Computed values

Within HSE06@PBE, the (0001) surface of SiSn in R-3m (13.7 Å film, hydrogen-capped) is found to have a calculated energy band gap of 1.19 eV.

Experimentally, bulk In2Ge2O7 (C2/m) has a band gap of 4.43 eV. Within HSE06@PBE, thortveitite-type indium digermanate(110) in C2/m (10.5 Å film) is found to have a calculated energy band gap of 3.44 eV.

Within LAK, ordered Sc0.5In0.5N in P4/mmm is found to have a calculated energy band gap of 1.25 eV.

The (11-20) surface of Cs6O2ICl in P-6m2 (8.1 Å film) was studied in HSE06@PBE, where its calculated energy band gap equals 2.75 eV.

Within revPBE, a (11-20)-oriented slab of yttrium monoaluminate (YAlO3) (about 11 Å thick) is found to have a calculated energy band gap of 4.09 eV.

Within HSE06 hybrid DFT, the (111) surface of L12 Pd3Sn in Pm-3m (11.5 Å film) is found to have a calculated energy band gap of 0.00 eV.

SnPbGe2Se4 in P4/mmm was studied in HSE03, where its calculated energy band gap equals 0.00 eV.

RbO3Br(11-20) in R3m (12.3 Å film) was studied in WC, where its calculated energy band gap equals 4.15 eV.